## monoclinic YSb3Te6 (P2_1/m)
G0W0@r2SCAN (with r2SCAN's spin-orbit coupling added) results
theoretical minimum direct band gap (G0W0+SOC): 0.76 eV
theoretical difference between the direct and fundamental band gaps (G0W0+SOC): 0.14 eV

## rhombohedral MnCu2N2 (R-3m), (11-20) surface
DFT-r2SCAN results
work function: 5.95 eV

## hexagonal LaSeF (P6_3/mmc), (10-13) surface
DFT-r2SCAN results
γ_surf: 0.76 J/m²

## monoclinic Sn5In2Cd5O18 (P2_1/m)
DFT-r2SCAN results
bulk modulus K: 181 GPa

## triclinic Ga5Zn4CsTe3Se9 (P1)
r2SCAN+rVV10 results
bulk modulus K: 39 GPa

## Ba5Sc2Nb14O23F2 (I4/mmm)
DFT-PBEsol results
modulus of rigidity (G): 93 GPa
Young's modulus: 235 GPa

## HfSnB (P-3m1)
DFT-r2SCAN results
area-weighted mean surface energy from the Wulff construction: 0.90 J/m²
dominant facet family's share of the equilibrium crystal shape (ECS) area: 60 %
flatness of the crystal's equilibrium form: 2.78
elongation of the equilibrium morphology: 1
degree of sphericity of the equilibrium crystal habit: 0.75
5 nm particle formation energy: -0.414 eV per atom

## tetragonal Bi4ZnPd15 (P4/mmm)
DFT-r2SCAN results
volume: 16.7 Å^3/atom

## tetragonal AlGa2Ti3 (P4/mmm), (110) surface, slab: large
the study of adsorption in BEEF-vdW (on RPBE's structures) results
Bayesian error estimate σ for the adsorption energy of hydrogen (BEEF-vdW): 0.09 eV
Bayesian error estimate σ for the adsorption energy of nitrogen (BEEF-vdW): 0.37 eV
BEEF-vdW ensemble uncertainty in the adsorption energy difference between H and N: 0.34 eV

## cubic VLi3O4 (I-43m)
r2SCAN+U results
modulus of rigidity (G): 74 GPa
Young's modulus: 178 GPa

## Zn4Be3Si3O12S (P-43n)
DFT-r2SCAN results
net magnetization: 0.00 μ_B/atom

## GdBi18Sb5Se36 (Pm)
r2SCAN+rVV10 results
remark: the magnetic order is undecided
maximum local magnetic moment: 7.02 μB
volume magnetization μ0M: 0.05 T
FM stabilisation energy against the most favourable competing order: 0.0 meV per magnetic atom

## triclinic Ta2Sr2Rb3Cs2O8F3 (P-1)
DFT-HSE06 results
theoretical direct gap Eg^dir: 5.03 eV

## CsBaBi2Ta3O12 (R-3m)
DFT-r2SCAN results
dominant facet family's share of the equilibrium crystal shape (ECS) area: 58 %
elongation of the equilibrium morphology: 1

## monoclinic Zn9C8H12Cl18 (C2)
DFT-r2SCAN results
ΔHf: -0.85 eV per atom

## tetragonal ordered Mg0.25Zn0.75Te (I-42m)
r2SCAN+rVV10 results
ρ_calc: 5.15 g/cm^3
E_hull (compound itself excluded from the hull): 13 meV per atom
crystal binding energy relative to isolated atoms: 2.74 eV per atom